Formula & Case & Theory & Remark & log₁₀ of the uptake-rate ratio of WC(0001) to SiO2 at 150 °C & log₁₀ of the uptake-rate ratio of WC(0001) to SiO2 at 250 °C & log₁₀ of the uptake-rate ratio of WC(0001) to SiO2 at 350 °C \\
\hline
bare WC(0001), ending in W versus amorphous SiO2 with 4.1 OH per nm² & initial uptake of HfCl4 with no inhibitor, precursor at 10 Pa & transition-state theory on optB88-vdW//r2SCAN+rVV10 (no better than guessing on published processes) & r2SCAN+rVV10 missed its lab check on sticking probabilities; first steps on ideal surfaces, not a film's selectivity; one patch of a glass that a learned potential made; the slab has a lower form; this approach missed its lab check on selectivity; uptake on WC(0001) may be too high & 0.0 & 0.0 & 0.1 \\